Calculated properties

Pb2MgGeSe3S (Pmm2)
functional: PBEsol
excess enthalpy over a mechanical mixture of Pmm2 Pb2MgGeS4 and Pmm2 Pb2MgGeSe4: 9.314 meV per atom

ordered Pb2MgGeSe0.5S3.5 (Fmm2)
functional: MN15
remark: doubtful: it includes the strain energy of another functional's geometry
excess enthalpy over a mechanical mixture of Pmm2 Pb2MgGeS4 and Pmm2 Pb2MgGeSe4: 5.230 meV per atom